crystal; symmetry; case; functional; remark; result
amorphous InGaO_x (In/Ga = 3/1); -; "O atom (bonded to 4 In; 3.20 Å from the defect) at interstitial H (charge -1; as H on metal; nearest metals In at 1.8 Å, In at 1.9 Å, Ga at 2.8 Å, Ga at 3.2 Å and In at 3.5 Å)"; r²SCAN; "such values missed their lab check; a learned potential made the glass; usually not the lowest form at this charge"; "¹⁷O quadrupolar coupling constant C_Q 3.30 MHz; electric field gradient asymmetry parameter 0.24"
a-In–Ga–Zn–O with cation ratio In:Ga:Zn = 1:3:2; -; "Ga atom (bonded to 4 O; 1.91 Å from the defect) at an O vacancy (charge +2; the missing O was bonded to 3 Ga; nearest metals Ga at 1.9 Å, Ga at 1.9 Å, Ga at 2.4 Å, Zn at 2.7 Å and Zn at 3.1 Å)"; r²SCAN; "such values missed their lab check; a learned potential made the glass"; "⁷¹Ga NMR quadrupolar coupling parameter C_Q -26.3 MHz; electric field gradient asymmetry parameter 0.43"
bare Cu(111); -; "reaction [CH3S]* + Ru(tmm)(CO)3 → [CH3S]Ru(tmm)(CO)2* + CO (Ru(tmm)(CO)3 = tricarbonyl(trimethylenemethane)ruthenium) at a full inhibitor layer of methanethiol (bound by MeSH → CH3S* + ½ H2; 6.1 per nm²), less one molecule per cell,, 1.48 nm² cell"; optB88-vdW//r²SCAN+rVV10; "not checked against measurements; the separated products may be too high"; reaction energy between isolated reactants and isolated products 0.69 eV
the aqueous conversion of [Al(C6H4O2)(OH)(H2O)3] (octahedral, singlet, ligand bound by 2 phenolic O) to [Al(C6H4O2)(OH)(H2O)2] (trigonal bipyramidal, singlet, ligand bound by 2 phenolic O); -; "balanced by liquid water; ligand, in any protonation state: catecholate"; LC-ωPBE-D3(BJ)/SMD//B3LYP-D4 with no outer waters; not checked against measurements; Gibbs energy change under standard-state conditions at 25 °C -5.0 kJ/mol
4H-SiC; P63mc; Y on Si's site, 4H polytype, charge -1, on the Si site with 4 C at 1.88 to 1.89 Å, atom: Si with 4 C at 1.81 to 1.93 Å, 3.1 Å from the defect; r²SCAN ΔSCF; "such values missed their lab check; the frozen core may make Si's shifts 10 to 20% too large"; "Si 2p core-level shift relative to the same site in the perfect crystal -0.54 eV; Si 2p core-level binding energy shift relative to the average over Si sites in the perfect crystal -0.52 eV; initial-state Si 2p binding-energy shift with respect to the corresponding site in the pristine crystal -0.53 eV; core-hole screening component of the silicon 2p XPS chemical shift vs. the same crystallographic site in the defect-free crystal -0.01 eV"
monoclinic HfO2; P21/c; Cr on Hf's site, net spin 3 μB at charge -1 and 4 μB at charge -2; DD-r²SCAN; "one vibration describes it poorly; the host also self-traps holes; such barriers missed their lab check, and real ones can be far lower"; Marcus hole-capture barrier, q = -2 1.48 eV
Mo adsorbed on free-standing single-layer 2H-WS2; -; -; rev-vdW-DF2; "the same atoms are lower as another defect; not checked against measurements"; binding energy of the free neutral atom to the sheet (positive if bound) 1.02 eV
water-solvated [Co(C4H2O4)(H2O)5] complex; -; "octahedral, quartet, ligand bound by 1 carboxyl O; ligand, in any protonation state: maleate"; B3LYP-D4/C-PCM with 12 explicit outer waters; -; "average Co–O(carboxyl) bond length 2.097 angstrom; mean Co–O(water) bond distance 2.136 angstrom; total number of HBs donated to the outer solvating waters 7; number of hydrogen bonds accepted from outer-sphere water molecules 8"
gas-phase dissociation RuEt(CO)⁻ → Ru(CO) + C2H5⁻; -; -; ωB97M-V//ωB97X-D3(BJ); "not checked against measurements; unsure, as CCSD(T) disagrees; a ground state's spin is unsure"; D(0 K) 3.35 eV
bare AlN(10-10); -; "band of the symmetric Si-C stretch of CH3 bonded to Si (mixed with the skeletal bend at Al bonded to four N; one mode per cell) at the reacting site after the step SiMe3(NMe2) → SiMe3* + NMe2*, 0.9 nm² cell"; rev-vdW-DF2; the product may have lower forms; harmonic wavenumber 627 cm⁻¹
vacancy on the Al sublattice at the Al-terminated (001) facet of D0_22-ordered Al3V; -; lowest-energy termination, no surface reconstruction; RPBE; "the same calculation in r2SCAN missed its lab check on pure metals' adatoms; this ideal face wouldn't be stable in equilibrium"; hopping barrier 0.34 eV
aqueous [Ca(C3H2O4)(H2O)7]; -; "square antiprismatic, singlet, ligand bound by 1 carboxyl O; ligand, in any protonation state: malonate"; ωB97M-V/SMD//B3LYP-D4 with 12 explicit outer waters; -; total intrinsic atomic orbital (IAO) charge on the outer waters -0.12 e